optB86b-vdW on r2SCAN geometries gives vacancy-mediated potassium diffusion in OsAl (space group Pm3̄m, cubic) (replacing aluminum, with an aluminum-site vacancy as its partner) (remark: not checked against measurements; activation energies built on it missed their lab check) a migration barrier in all three dimensions of 3.95 eV and an energy of the highest solute–vacancy exchange transition state above the lowest-energy solute–vacancy pair of 3.95 eV.
rev-vdW-DF2 gives an ordered monolayer of the sulfonic acid C4H10O3S (R-SO3H → RSO3* + H*, R = butyl, H* on a surface anion) on clean monoclinic ZrO₂(001) (remark: not checked against measurements; the surface may rebuild to a lower form; a small difference, which magnifies errors; at one density or more, includes a rearrangement of the surface) an incremental reaction energy per added molecule (2.48 → 3.73 nm⁻², negative if exothermic) of -2.8 eV.
HSE gives an iridium-for-zinc substitution in wurtzite ZnO (space group P6₃mc, hexagonal) (charge +1, spin 1, about Cs symmetry, nucleus: Ir with 5 O at 2.01 to 2.14 Å, part of the defect and with the most spin) (remark: transition-metal guests' couplings missed their lab check; the orbital term is left out, and may be large; the isotropic part lacks core polarization; in a test radical the isotropic part was over 25% off the all-electron value) an anisotropic ¹⁹³Ir hyperfine constant b (A∥ = a + 2b) of -21.9 MHz.
r²SCAN predicts that H interstitial near the interfaces of HfO₂ on SiO₂ on Si(110) (1.8 Å into the amorphous SiO2 from interface 1, the upper (110) face of Si against SiO2, bonded to 1 O at charge +1, bonded to 1 Hf + 1 Si at charge -1, Fermi level at the VBM of Si, against H2 molecules) (remark: one site in one model; its depth differs with its charge; not checked against measurements) has a defect formation energy E_f for q = -1 of 1.23 eV.
harmonic transition-state theory on rev-vdW-DF2 predicts that HCHO* → HCO* + H* on acac-precovered Mo(110) (2.3 acac/nm²) (1.75 nm² cell, acac: acetylacetonate) (remark: this method missed its lab check on clean surfaces' barriers; the layer rearranges into a higher form than its reference, and a lower one may exist; the layer has a lower arrangement that the search missed) has a log10 of the reverse rate constant in s⁻¹ at 300 °C, per site at unit coverages of 6.7.
r2SCAN+rVV10 predicts that the etch step (*Ge)(*GeH)2GeH → the surface without it + GeH2(g) (GeH2 leaving, with its neighbour's H) on H-Ge(110) surface with each top Ge atom singly terminated (1.36 nm² surface cell) (remark: for the first to leave a perfect terrace) has a change in outward dipole moment per cell after the reaction step and removal of any gaseous product, relative to the surface before the step of -0.05 e Å.
HSE gives C on O's site next to Ca on Ga's site in β-Ga2O3 (space group C2/m) (charge 0, spin 1/2, on the O site with 3 Ga at a mean 1.91 Å and the Ga site with 6 O at a mean 2.00 Å, about C1 symmetry, nucleus: Ga with 6 O at 1.90 to 2.08 Å, 4.45 Å from the atom with the most spin) a ⁶⁹Ga quadrupolar coupling constant CQ of -11.5 MHz, an EFG asymmetry (Vxx − Vyy)/Vzz of 0.56, a Voronoi spin population of the atom of 0.002 electrons, a s-projected spin magnetization within the atom's PAW sphere of 0.001 electrons, a p-orbital spin population in the atom's PAW sphere of 0.001 electrons and an integrated d spin density inside the atomic PAW sphere of 0.001 electrons.
LDA predicts that tetragonal (P42/nmc) Hf0.5Zr0.5O2 with Mg on 3.12% of the cation sites, compensating vacancies on 1.56% of the O sites and uncompensated vacancies on 1.56% of the O sites (stress-free, one quasi-random Zr16Hf15MgO62 cell) (remark: not checked against measurements; the cell is held, and may deform if free) has a mean electronic dielectric constant of 5.59.
HSE06 on r2SCAN geometries gives an O atom (bonded to 2 Ga and 1 Zn; 4.00 Å from the defect) at an O vacancy (charge 0; the missing O was bonded to 2 Ga and 1 Zn; nearest metals Ga at 1.5 Å, Ga at 1.6 Å, Zn at 2.2 Å, Zn at 3.6 Å and Zn at 3.6 Å) in amorphous mixed oxide of indium, gallium and zinc in the atomic proportions 1:4:1 (remark: such values missed their lab check; a learned potential made the glass) a ¹⁷O quadrupole coupling constant (C_Q) of 5.91 MHz.
r²SCAN predicts that a freestanding 1.1-nm-thick (100)-oriented thin film of CuAl₂ (space group I4/mcm, tetragonal) (11-layer slab, Al-terminated on both sides, outermost Al–Al interlayer spacing 1.09 Å before relaxation, ordered Cl adlayer on the top surface at 3.5 atoms/nm², transport along [001] at 300 K) (remark: not checked against measurements; partly reconstructed from the ideal cut) has a ballistic conductance divided by width (Gb/W) of 11.9 G₀/nm, a specific ballistic conductance Gb/A of 0.840 ×10¹⁵ S/m², a ballistic G/A as a fraction of the bulk value of 0.754, a conductivity relative to bulk at the same constant relaxation time of 0.581 and a G_bal/G_bal,clean along the same crystal direction of 0.896.
r2SCAN ΔSCF gives an In atom (neighbours O at 2.09, 2.10, 2.12, 2.20 and 2.25 Å; nearest metal Zn at 3.11 Å) in amorphous In-Ga-Zn oxide (In:Ga:Zn = 2:1:3) (defect-free, quenched sample 6) (remark: not checked against measurements; a learned potential made the glass) a XPS chemical shift ΔEb of the In 3d level relative to its mean in the defect-free film of 0.24 eV.
r2SCAN+rVV10 on rev-vdW-DF2 geometries predicts that an ordered monolayer of the amine C10H6F17N (R-NH2 → RNH2*, R = 1H,1H,2H,2H-perfluorodecyl) on bare RuAl(110) (remark: this kind of calculation missed its lab check; r2SCAN+rVV10's magnetism here may be an artefact) has an optimal packing density among 2.28, 2.66 and 3.19 (lowest energy per molecule) of 2.28 molecules/nm².
r2SCAN+rVV10//rev-vdW-DF2 gives the reaction ScCp2Cl* → ScCp2* + Cl* on Al/Sc-terminated Al3Sc(111) precovered with 6.9 Cl per nm² (surface cell area 2.03 nm²) (remark: the same calculation in rev-vdW-DF2 missed its lab check on clean surfaces' barriers; the barrier may be too high, as the path starts above the reactants' lowest state; any barrier to entering the layer is left out) a saddle-point energy with respect to the gaseous reactant of -0.43 eV.
LAK on r2SCAN geometries predicts that an In atom (neighbours O at 2.10, 2.20, 2.20, 2.20 and 2.39 Å; H at 1.89 Å; nearest metal In at 3.04 Å; 1.89 Å from the defect) at an O vacancy holding one H (charge +1; as H on metal; the missing O was bonded to 3 In and 1 Ga; nearest metals In at 2.1 Å, In at 2.1 Å, Ga at 2.4 Å, In at 2.6 Å and In at 3.6 Å) in amorphous In-Ga oxide (In:Ga = 3:1) (remark: such values missed their lab check, which had only other elements; a learned potential made the glass) has a ¹¹⁵In nuclear quadrupole coupling constant (C_Q) of -86 MHz and an electric-field-gradient (EFG) asymmetry η of 0.42.
PBE0-D3(BJ)//ωB97X-D3(BJ) predicts that the reactant complex of the gas-phase protolysis TaH2Cp2Cl + HCl → TaHCp2Cl2 + H2 (singlet) (remark: not checked against measurements) has a ΔH(298 K) relative to separated reactants of -35.0 kJ/mol.
rev-vdW-DF2 predicts that an ordered monolayer of the phosphonic acid C8H19O3P (R-PO(OH)2 → RPO3H* + ½ H2, R = octyl) on bare Re(0001) (remark: not checked against measurements; a small difference, which magnifies errors) has an incremental reaction energy per added molecule (3.81 → 4.36 nm⁻², negative if exothermic) of -3.2 eV and an incremental reaction energy per added molecule (4.36 → 5.08 nm⁻², negative if exothermic) of -3.0 eV.
DD-RSH-CAM gives a silicon interstitial defect in ordered GeSe₀.₂₅S₀.₇₅ (space group P1̄, triclinic) (chemically ordered alloy) (remark: a lower state may be missing; a further charge may be stable; this method missed its lab check) a lowest stable charge state of -2 e.
HSE predicts that ZrO₂:Pr (Pca2₁, 12.5% cation-site substitution, 3.12% of O sites vacant for charge balance) (fully relaxed (zero stress), one Zr₂₈Pr₄O₆₂ SQS realization, single ferroelectric domain, Voigt axes 1 ∥ long lattice vector and 3 ∥ P counted from fluorite) (remark: not checked against measurements; the polar phase is strongly distorted) has an e33 piezoelectric coefficient of -0.21 C m⁻², an e31 piezoelectric coefficient of -0.50 C m⁻², an e32 piezoelectric coefficient of -0.66 C m⁻², an e15 piezoelectric coefficient of 0.10 C m⁻² and an e24 piezoelectric coefficient of 0.72 C m⁻².
DD-PBE0 on r2SCAN geometries predicts that an excess Ga atom in non-crystalline Ta₂O₅ (charge state +1, EF at midgap, averaged over the lowest-energy site of each cell) (remark: not checked against measurements; a learned potential made the glass) has a solution energy relative to a free Ga atom of -3.23 eV.
rev-vdW-DF2 gives the reaction Al(CH3CH(CH2)CH3)(acac)* → Al(CH3CH(CH2)CH3)* + acac* on Al-terminated Ni2Al3(10-11) (acac: acetylacetonate) a breaking Al-O bond distance at the TS of 3.26 Å, an absolute value of the transition-state imaginary frequency, frozen slab of 50 1/cm and a ZPE(TS) − ZPE(reactant state) of 0.02 eV.
optB86b-vdW on r2SCAN geometries gives vacancy-mediated bismuth diffusion in MoP (space group P6̄m2, hexagonal) (substitutional on the P site, paired with a P vacancy, chemical potentials limited by the elemental phases or spontaneous vacancy formation, competing compounds neglected) (remark: the same calculation in r2SCAN missed its lab check; diffusion in real samples may be far faster) a diffusion activation energy at the equilibrium vacancy concentration under Mo-rich conditions of 4.11 eV and a diffusion activation energy at the equilibrium vacancy concentration under P-rich conditions of 5.48 eV.
r2SCAN+rVV10 gives the etch step H(g) → H (on the site's neighbour Si), with the surface's Si-Si parted (the first reaction of H• near the Ge-Si back bond of (*Ge)(*Si)(*SiH)GeH) on Si₀.₅Ge₀.₅(100)-(2×1):H (one H per dimer atom) (near the site: one Si that starts bonded to Si at 2.34, Si at 2.36, Si at 2.39 and Ge at 2.40 Å, 1.22 nm² cell) (remark: its k-points omit Γ, so the gap may be too wide; one random arrangement of the alloy) a highest occupied orbital energy of the initial slab on the absolute vacuum scale of -5.06 eV and a position of the slab's lowest empty level prior to reaction, with the vacuum level set to zero of -3.38 eV.
TASK predicts that a Ge vacancy near the SiO₂/Si₀.₇₅Ge₀.₂₅(110) interface (Si₀.₇₅Ge₀.₂₅ strained to Si) (2.8-Å depth into Si₀.₇₅Ge₀.₂₅ relative to interface 1, bonded to 4 Si atoms) (remark: one site in one model; one charge is only metastable; the defect moves or rebonds away from this site; includes a wider rearrangement of the stack; not converged with the cell's size; the same calculation in HSE06 missed its lab check) has an Et − Ev (+2/0), Si₀.₇₅Ge₀.₂₅ of -0.47 eV.
ωB97M-V/SMD//B3LYP-D4 predicts that HF attack on a GeH₂(OH)-SeGeH₃ cluster representing GeSe with Ge–Se bond rupture in aqueous medium (with 3 extra explicit water molecules and 1 M etchant, via an associative route) (remark: this method missed its lab check) has a relative electronic energy of the pre-reactive complex (separated reactants set to zero) of -36.3 kJ/mol, a TS1 electronic energy relative to infinitely separated reactants (Ge-F bond forming, 2 H transfers) of 0.6 kJ/mol, a ΔE_elec of the intermediate (adduct) vs. separated reactants of -7.3 kJ/mol, an Eel(TS2, Ge–Se cleavage) − Eel(separated reactants) of 5.6 kJ/mol and a relative electronic energy of the product complex (separated reactants set to zero) of -9.9 kJ/mol.
rev-vdW-DF2 gives the reaction CH4* → CH3* + H* on Si-terminated tetragonal MoSi2(112) precovered with 6.5 CH3 per nm² (surface cell area 1.24 nm²) (remark: this method missed its lab check on clean surfaces' barriers; the surface itself rearranges; the layer rearranges into a higher form than its reference, and a lower one may exist; an adsorbed state may be short-lived; the layer has a lower arrangement that the search missed; may include a further rebuilding of the surface) a reverse barrier referenced to the products adsorbed separately of 1.27 eV.
r2SCAN+rVV10 gives aniline adsorbed on clean IrO₂(110) (molecularly adsorbed at 0.83 per nm²) (remark: the thin slab distorts) an E_def(surface) of 0.31 eV, an adsorbate distortion energy of 0.22 eV, an adsorbate-slab interaction energy, excluding deformation energies of -4.13 eV and a nonlocal dispersion component of E_ads of -0.68 eV.
r²SCAN predicts that a Ga atom (neighbours O at 1.88, 1.95, 1.99, 2.01 and 2.04 Å; nearest metal Ga at 2.96 Å; 1.82 Å from the defect) at an O vacancy (charge +1; the missing O was bonded to 3 Ga; nearest metals Ga at 1.8 Å, Ga at 1.9 Å, Ga at 2.2 Å, Zn at 2.8 Å and Ga at 3.5 Å) in amorphous mixed oxide of indium, gallium and zinc in the atomic proportions 1:2:1 (remark: a learned potential made the glass; this form is never the stable one in HSE06) has a s-projected atomic spin population (PAW sphere) of 0.005 electrons, a p-orbital spin population in the atom's PAW sphere of 0.012 electrons and a d contribution to the atomic spin moment inside the PAW sphere of 0.011 electrons.
ωB97X-D3(BJ) predicts that the gas-phase reaction (cod)Ir(acac) + SiHCl₃ → (cod)Ir(SiCl₃) + acacH (Hacac: acetylacetone (enol), acac: acetylacetonate, cod: 1,5-cyclooctadiene) has an entropy of the singlet transition state for step 1 of 2 relative to the separated reactants at 298 K and 1 bar of -187.3 J/(mol K) and a zero-point correction to the barrier measured from the separated reactants for step 1 of 2 on the singlet pathway of 2.8 kJ/mol.
DD-PBE0 on HSE06 geometries gives vanadium (V, which isn't a vacancy) on Si's site next to interstitial F in 4H-SiC (space group P63mc) (4H polytype, charge -1, spin 1/2, on the hexagonal site of Si, about Cs symmetry, nucleus: Si with 4 C at 1.84 to 1.89 Å, 3.11 Å from the atom with the most spin, mean of 2 alike) (remark: a mean over unlike nuclei or directions; the isotropic part lacks core polarization) an isotropic hyperfine interaction with the ²⁹Si nucleus of -18.0 MHz and an anisotropic part b of the silicon-29 hyperfine interaction (where A∥ = a + 2b) of -0.97 MHz.
r2SCAN+rVV10 gives (Li, Al) co-doped layered hexagonal ZnO with 4.17% Li and 4.17% Al on the cation sites, layers held flat (cell and ions relaxed to zero stress, single Zn₄₄Li₂Al₂O₄₈ SQS cell) an effective coordination number of zinc of 4.4, an average bond distance of Zn to its bonded neighbors of 2.020 Å, an effective coordination number of lithium of 4.1, an average bond distance of Li to its bonded neighbors of 2.019 Å, an effective coordination number of aluminum of 4.7 and an average bond distance of Al to its bonded neighbors of 1.863 Å.
r2SCAN + T-matrix gives a zinc-for-indium substitution in bixbyite In₂O₃ (C2-symmetric In site, charge +3, 2 unpaired electrons) (remark: not checked against measurements; the defect's scattering is probably a little low; a charged defect's resonance can depend on the cell's size; leaves out scattering by the defect's spin or reorientation; rough, as an atom is too loosely held to be harmonic; sensitive to a small gap between the defect's levels) a lowest resonance frequency of phonon scattering from scattering phase shifts, sharp and broad resonances alike of 0.87 THz.
r2SCAN+rVV10//rev-vdW-DF2 gives CH₃CH₂OH adsorbed on Ir(111) already carrying 2.9 CH₂CHCH₂ adsorbates per square nanometre (surface cell area 1.03 nm²) (remark: the same calculation in rev-vdW-DF2 missed its lab check on clean surfaces) an adsorption energy (negative values indicate binding) of -0.66 eV.